{"formula": "β-Si3N4", "sg": "#176", "case": "phosphorus-oxygen pair (P_Si–O_i), charge 0, spin 1/2, about Cs symmetry, nucleus: N with 3 Si at 1.73 Å, 2.8 Å from the atom with the most spin, mean of 2 alike", "xc": "PBEsol on HSE06 geometries", "¹⁴N isotropic hyperfine coupling constant [MHz]": 0.73, "¹⁴N dipolar HFCC A_dip (A∥ = A_iso + 2A_dip) [MHz]": 1.28, "¹⁴N nuclear quadrupole coupling constant [MHz]": -2.14, "integrated spin magnetization in the atom's Voronoi volume [electrons]": 0.020}